DFT results

Q: What does DFT (r2SCAN) give for HfV4S8 (space group P6_3/mmc, #194)?
A: The Hf 5d orbital occupancy per atom is 2.6, the V 3d orbital occupancy per atom is 3.9, the VBM-referenced center of mass of the occupied V 3d partial DOS is -2.38 eV, the S 3p orbital occupancy per atom is 4.5 and the VBM-referenced center of mass of the occupied S 3p partial DOS is -4.02 eV.

Task: estimate the DFT (r2SCAN) result for RbLi6NbO6 (space group R-3m, #166).
Answer: Rb 4p orbital occupancy per atom 5.9, VBM-referenced center of mass of the occupied Rb 4p partial DOS -9.85 eV, Nb 4d orbital occupancy per atom 2.6, VBM-referenced center of mass of the occupied Nb 4d partial DOS -3.22 eV, O 2p orbital occupancy per atom 5.2 and VBM-referenced center of mass of the occupied O 2p partial DOS -1.65 eV

Task: estimate the r²SCAN+rVV10 result for NaSn(HPO4)F (space group Pnma, #62).
Answer: Sn 5s orbital occupancy per atom 1.6, VBM-referenced center of mass of the occupied Sn 5s partial DOS -3.51 eV, Sn 5p orbital occupancy per atom 1.1, VBM-referenced center of mass of the occupied Sn 5p partial DOS -3.21 eV, H 1s orbital occupancy per atom 0.3 and VBM-referenced center of mass of the occupied H 1s partial DOS -8.93 eV

Q: What does r²SCAN+U give for KMo(SO4)2 (space group P-3, #147)?
A: The O 2p orbital occupancy per atom is 4.9 and the VBM-referenced center of mass of the occupied O 2p partial DOS is -4.06 eV.